DFT results

formula & method & remark & result \\
\hline
hexagonal Nb5N6(10-10)/cubic PbTe(100) stack & r2SCAN+rVV10 & this method failed a lab check: work of separation & ideal work of separation 1.74 J/m^2 \\
body-centered tetragonal In(101)/hexagonal MnSb(10-10) stack & r2SCAN+rVV10 & - & ideal work of separation 0.978 J/m^2; shortest interfacial contact distance 2.77 angstrom; ΔΦ (In relative to MnSb) -0.676 eV \\
orthorhombic SrSn(010)/hexagonal AlN(11-20) stack, lattice match 2 & r2SCAN+rVV10 & this method failed a lab check: work of separation & ideal work of separation 0.743 J/m^2 \\
P42/mnm TiO2(110) on P4/nbm BaAl2Te4(100) & r2SCAN+rVV10 & - & ideal work of separation 0.252 J/m^2; shortest interfacial contact distance 2.88 angstrom; dipole-induced potential shift at the interface -0.238 eV \\
tetragonal ZnSnP2(110)/cubic ZnSe(110) stack & r2SCAN+rVV10 & - & ideal work of separation 1.44 J/m^2; shortest interfacial contact distance 2.31 angstrom; dipole-induced potential shift at the interface -0.0199 eV \\
P42/mnm MgF2(110) on R-3 ZnPtF6(01-12) & r2SCAN+rVV10 & - & ideal work of separation 0.300 J/m^2; shortest interfacial contact distance 2.06 angstrom; dipole-induced potential shift at the interface -0.272 eV \\
cubic CdF2(111)/rhombohedral SbI3(0001) stack & r2SCAN+rVV10 & - & ideal work of separation 0.271 J/m^2; shortest interfacial contact distance 3.07 angstrom; dipole-induced potential shift at the interface 0.361 eV \\
cubic BaO(100)/tetragonal BaMoO4(001) stack & r2SCAN+rVV10 & - & ideal work of separation 0.691 J/m^2; shortest interfacial contact distance 2.70 angstrom; dipole-induced potential shift at the interface -1.40 eV \\
cubic Li3Sb(110)/rock-salt NaI(110) stack, lattice match 3 & r2SCAN+rVV10 & - & ideal work of separation 0.711 J/m^2; shortest interfacial contact distance 2.94 angstrom; dipole-induced potential shift at the interface 1.37 eV \\
P6222 NbSi2(0001) on Fd-3m Ge(111) & r2SCAN+rVV10 & this method failed a lab check: work of separation & ideal work of separation 2.06 J/m^2 \\
fcc Au(111)/rhombohedral Ga2O3(0001) stack & r2SCAN+rVV10 & this method failed a lab check: work of separation & ideal work of separation 1.00 J/m^2 \\
P-3m1 HfS2(0001) on P42/mmc PtS(100) & r2SCAN+rVV10 & - & ideal work of separation 0.919 J/m^2; shortest interfacial contact distance 2.39 angstrom; dipole-induced potential shift at the interface 0.399 eV \\
MAX-phase Ti2AlN(0001)/ferroelectric orthorhombic HfO2(100) stack & r2SCAN+rVV10 & this method failed a lab check: work of separation & ideal work of separation 3.20 J/m^2 \\
Fd-3m NdMg2(100) on F-43m AlSb(100), fit 2 & r2SCAN+rVV10 & this method failed a lab check: work of separation & ideal work of separation 2.25 J/m^2 \\
bcc W(111)/cubic CoSi2(111) stack & r2SCAN+rVV10 & - & ideal work of separation 4.26 J/m^2; shortest interfacial contact distance 2.34 angstrom; ΔΦ (W relative to CoSi2) -0.912 eV \\
A-type Nd2O3(0001)/cubic PbTe(100) stack & r2SCAN+rVV10 & - & ideal work of separation 0.587 J/m^2; shortest interfacial contact distance 2.41 angstrom; dipole-induced potential shift at the interface -0.387 eV \\